DFT results

[r2SCAN] Ti4GeN2 (Cmcm), (130) face (remark: on (130), next to Ti): r2SCAN activation energy for dissociation of adsorbed H2 = 0.02 eV, DFT-r2SCAN transition-state energy for bond cleavage in H2 = -0.47 eV